Computed values

MoRu2Zn (space group P4/mmm), 99Ru Mössbauer spectrum by r²SCAN => δ(Ru) relative to metallic Ru -0.21 mm/s, quadrupole coupling eQV_zz at the Ru site -0.28 mm/s, principal component of the electric field gradient at the ruthenium site -3.68 ×10²¹ V/m², ruthenium electric field gradient (EFG) asymmetry parameter 0.00
orthorhombic Er3Ir3Ga8 (space group Immm, no. 71) by r²SCAN => spectral reflectance R(λ) at 450 nm 48 %, spectral reflectance R(λ) at 550 nm 51 %, spectral reflectance R(λ) at 633 nm 49 %, spectral reflectance R(λ) at 650 nm 49 %
tetragonal V5CrMn4 (space group P4/mmm, no. 123) by r²SCAN => 11 component of the elastic stiffness tensor in Voigt notation 227 GPa, 12 component of the elastic stiffness tensor in Voigt notation 28.7 GPa, 13 component of the elastic stiffness tensor in Voigt notation 24.9 GPa, 33 component of the elastic stiffness tensor in Voigt notation 271 GPa, 44 component of the elastic stiffness tensor in Voigt notation 72.6 GPa, 66 component of the elastic stiffness tensor in Voigt notation 75.6 GPa
V4AlC2 (space group Cmcm) by r²SCAN => enthalpy of formation -0.5 eV per atom
hexagonal SnCN2 (space group P63/mmc, no. 194) by HSE => theoretical band gap 0.4 eV
triclinic C13H13N3O6 (space group P-1, no. 2) by r2SCAN + SOC => SOC-induced valence-band spin splitting 0.00 meV, valence-band spin-splitting constant 0.00 eV Å, spin splitting ΔCB 0.00 meV, conduction band spin splitting parameter αc 0.00 eV Å
HfNi4Zn (space group F-43m) by r²SCAN => 5d orbital population per Hf atom (occupied states) 3.4, mean energy of the filled hafnium 5d states measured from the Fermi level -3.09 eV, 3d orbital population per Ni atom (occupied states) 8.9, mean energy of the filled nickel 3d states measured from the Fermi level -2.19 eV, 3d orbital population per Zn atom (occupied states) 9.9, mean energy of the filled zinc 3d states measured from the Fermi level -7.58 eV
monoclinic K5AgCl6 (space group C2/m, no. 12) by r2SCAN+rVV10 => 3p orbital population per K atom (occupied states) 6.0, VBM-referenced center of mass of the occupied K 3p partial DOS -11.97 eV, 4d orbital population per Ag atom (occupied states) 10, VBM-referenced center of mass of the occupied Ag 4d partial DOS -1.22 eV, 3p orbital population per Cl atom (occupied states) 5.8, VBM-referenced center of mass of the occupied Cl 3p partial DOS -1.79 eV
LiVIrGa (space group F-43m) by r²SCAN => average volume of lithium atoms by Bader partitioning 2.9 Å3, average volume of vanadium atoms by Bader partitioning 10.9 Å3, average volume of iridium atoms by Bader partitioning 24.5 Å3, average volume of gallium atoms by Bader partitioning 14.2 Å3
La2Rh3PdSb4 (space group P-4m2) by r²SCAN => Fermi-level density of states 0.58 per eV per atom
trigonal Ra3CdNb2O9 (space group P-3m1, no. 164) by r²SCAN => closest Nb–O contact distance 1.92 Å, closest Cd–O contact distance 2.29 Å, closest Ra–O contact distance 2.95 Å
NaLiMnSe2 (space group P3m1) by r²SCAN => closest Mn–Se contact distance 2.50 Å, closest Li–Se contact distance 2.51 Å, closest Na–Se contact distance 2.96 Å